Compound  Space group  System  Method  Remark  Result
Ta2Nb2AsP3  C2, No. 5  ε_[010] = -3%, uniaxial  DFT (PBEsol)  -  cell length a 4.772 Å; length of lattice vector b 11.02 Å; lattice parameter c 4.772 Å; crystal density 9.468 g cm⁻³; average distance from each atom to its closest neighbor 2.511 Å; shortest center-to-vertex distance in the P coordination polyhedron 2.490 Å
CdTiAs2  R3m, No. 160  -  PET-OMAD-S (machine-learned potential)  -  second-order elastic constant C44 6.78 GPa; Poisson's ratio (Hill) 0.341; longitudinal sound velocity v_l (polycrystalline) 3.076 km/s; aggregate shear-wave velocity V_S 1.513 km/s; Θ_D (elastic) 175.2 K
Cd5HgS2Se4  P3m1, No. 156  -  r2SCAN+D3(BJ)  doubtful: it includes the strain energy of another functional's geometry  formation energy from the elements -0.7 eV per atom
WMoGe2Si2  C2/m  +1.5% biaxial strain in the (010) plane  PET-OMAD-S (machine-learned potential)  -  strain energy 8.136 meV atom⁻¹; avg. in-plane stress (+ = tension) 5.983 GPa
Li2SrSnS4  I-42m, No. 121  under 3 GPa  optB88-vdW  -  m_e* 0.76 m_e
SnO (tin(II) oxide)  Pbcm, No. 57  -  rev-vdW-DF2  -  max. Γ phonon freq. (computed cell) 447.0 cm⁻¹
Ta2NbCN2  P3m1, No. 156  -  MS2  doubtful: it includes the strain energy of another functional's geometry  formation energy from the elements -0.9 eV per atom
ZrTi3O8  Cm, No. 8  under biaxial strain of +1.6% in the (100) plane  rigid-ion Morse (force field)  -  strain energy 5.069 meV atom⁻¹; avg. in-plane stress (+ = tension) 3.886 GPa
YCl (yttrium monochloride)  F-43m, No. 216  -  DFT-LDA  -  V/N 28 Å3/atom
Cu2TiPd  P4/mmm, No. 123  -  DFT (PBE)  -  total magnetic moment per atom 0.3 μ_B/atom
Ba3Ru2S7  C2/m, No. 12  under 1 GPa  r2SCAN meta-GGA  -  V/N 23 Å3/atom
K2TaNbO6  P4mm, No. 99  under biaxial strain of +1% in the (001) plane  DFT (PBE)  -  ε_zz (z normal to the (001) plane) -1.073 %